DFT results

With r2SCAN+rVV10, we obtain for a Ru atom (bonded to 4 O) of intact adsorbed RuO4 on amorphous Al2O3 with 7.2 F atoms/nm² (coverage 0.90 per nm²) (remark: one small patch, and a learned potential made the glass; the surface is metastable, as it has a lower form) a min. Ru-O bond distance of 1.67 Å, a longest Ru–O bond length of 1.73 Å and a height above the topmost non-hydrogen atom of the adsorbate-free surface of 1.1 Å.